DFT results

PBEsol gives ordered Ba0.5Ca0.5Pb2 (#62) (+1.5% biaxial strain in the (010) plane) a volume of 33.0 Å³/atom.